When Cu2GaAlO4 (P-3m1) is calculated with GW (G₀W₀@PBE), the theoretical smallest direct gap is 3.524 eV.